First-principles data

Calculations on TiZrSn2S8 (space group C2/m) with optB86b-vdW yield a formation enthalpy of -1.0 eV atom⁻¹. Calculations on O substituting for P in BP (space group R3m) (1 in 25) with r2SCAN yield a total spin moment ms of the cell of 0.999 μ_B and a largest atomic spin magnetic moment of 0.033 μ_B. With LDA, we obtain for a (11-20)-oriented ordered Mg0.5Cd0.5Se surface (space group P3m1) (6.5 Å thick film) (remark: doubtful: it includes the strain energy of another functional's geometry) a surface energy of 0.5 J m-2. Calculations on HfZrGeSiO8 (space group I-4) with r²SCAN+D3(BJ) yield a formation enthalpy of -3.1 eV atom⁻¹. With SCAN, we obtain for Al3BiO6 (space group R3) an average electron effective mass of 0.62 m_e. With PBE, we obtain for a (11-20) thin film of Ag (~7 Å thick, outermost Ag replaced by In) (remark: doubtful: the k-mesh, or the interpolation on it, may be too coarse) a density of electronic states g(E) within roughly 0.2 eV on either side of the Fermi level of 0.358 states/eV per atom. With LDA, we obtain for an indium atom occupying a zinc lattice site (In_Zn) (site 1 of 5) in MgZn5S3Se3 (space group P3m1) (substituted fraction x = 1/15) (remark: doubtful: it includes the strain energy of another functional's geometry) a ΔE_sub of 1.6 eV. Calculations on PdNiGe2 (space group Pmn21) with r2SCAN yield a formation enthalpy of -0.3 eV atom⁻¹. Calculations on a (110)-oriented chalcopyrite CdSnAs2 surface (4.3 Å thick film) with PBEsol yield an E_vac − E_CBM of 4.2 eV. Experiment gives CdSnAs2 (I-42d) an electron affinity of 4.9 eV. Calculations on an isolated sheet of WReSe4 (space group Cm) (1L) with PBE+D3(BJ) yield an electron work function of 4.3 eV. With LDA, we obtain for a (110)-oriented Pt surface (8.4 Å thick film) (remark: doubtful: it includes the strain energy of another functional's geometry) a surface energy of 2.6 J m-2. Measurements on Pt (Fm-3m) find a mean surface energy of 2.28 J/m² (solid at melting point). With PBEsol, we obtain for CdHgSTe (space group R3m) an a of 4.370 angstrom, a cell parameter along the c axis of 21.43 angstrom, a ρ_calc of 6.643 g/cm^3, a mean distance to the closest neighbouring atom of 2.597 angstrom and a closest atom–atom distance of 2.503 angstrom.